| Crystal | Symmetry | System | Functional | Remark | Only stable charge [e] |
|---|---|---|---|---|---|
| Al2SbAs | P-4m2 | P on As's site, an ordered alloy | r²SCAN+rVV10 with HSE06 band edges | - | 0.00 |
| antiferroelectric O<sub>3</sub>PbZr | - | Ba at the Pb position (Ba<sub>Pb</sub>), 4h site, CN = 8 (O), d<sub>avg</sub> = 2.73 Å | DD-RSH-CAM | a further charge may be stable | 0.00 |
| Ga3AlP4 | P-43m | interstitial K, an ordered alloy | r²SCAN with HSE06 band edges | the carriers may be the host's own; a lower state may be missing; a further charge may be stable | 1 |
| YAG (Y3Al5O12) | Ia-3d | Sc on Al's site, on the 16a site with 6 O neighbours at a mean 1.92 Å | r²SCAN with HSE06 band edges | - | 0.00 |